Simulation summary

[r2SCAN+rVV10] AcSn2Br7 in Cmc21: E_f = -1.42 eV atom⁻¹
[GGA-PBEsol] Ba2ClF3 in P4/nmm: E_f = -3.62 eV atom⁻¹
[r2SCAN+rVV10] Y8C4I5 in P2/m: E_f = -0.97 eV atom⁻¹
[r²SCAN] Pd7Ga3 in C2/m: E_f = -0.59 eV atom⁻¹
[r²SCAN] V2Se in P4/nmm: E_f = -0.53 eV atom⁻¹
[r2SCAN0] KSmF4 in Pnma: E_f = -4.13 eV atom⁻¹
[GGA-PBE] RbScS2 in R-3m: E_f = -1.73 eV atom⁻¹
[r2SCAN+rVV10] Ba2InO3Cl in P4/nmm: E_f = -2.66 eV atom⁻¹
[GGA-PBE] ordered AgTe0.625Se0.375 in P1: E_f = -0.04 eV atom⁻¹
[r²SCAN] ScVFe4Si4 in Pmc21: E_f = -0.44 eV atom⁻¹
[r²SCAN] H-lanthanum orthoborate: E_f = -3.33 eV atom⁻¹
[r²SCAN] YFeSi in P4/nmm: E_f = -0.55 eV atom⁻¹
[r²SCAN] CePt5Al2 in I4/mmm: E_f = -1.06 eV atom⁻¹
[GGA-PBE] RbICl in C2/m: E_f = -1.29 eV atom⁻¹
[r2SCAN+rVV10] rhenium(IV) chloride in P21212: E_f = -0.83 eV atom⁻¹
[r²SCAN] caesium hexafluorophosphate in R-3: E_f = -3.04 eV atom⁻¹; vs measured: CsPF6 (Fm-3m): formation enthalpy = -2379 kJ/mol (298 K)
[HSE] sodium antimony hexafluoride in P312: E_f = -2.61 eV atom⁻¹; vs measured: NaSbF6 (Fm-3m): formation enthalpy = -2060 kJ/mol (298 K)
[GGA-PBE] RbIF6 in R-3: E_f = -1.94 eV atom⁻¹
[GGA-PBE] CeThP2 in P4/mmm: E_f = -1.56 eV atom⁻¹
[r²SCAN] Ca2MgMn2As2O2 in I-4m2: E_f = -1.65 eV atom⁻¹
[r²SCAN] Li3PrAs2 in P-3m1: E_f = -1.15 eV atom⁻¹
[r²SCAN] Er7Au2Po2 in Imm2: E_f = -0.82 eV atom⁻¹
[r²SCAN] ordered Cd0.25Zn0.75Se in P-43m: E_f = -0.81 eV atom⁻¹
[r²SCAN] Gd2Al in Pnma: E_f = -0.30 eV atom⁻¹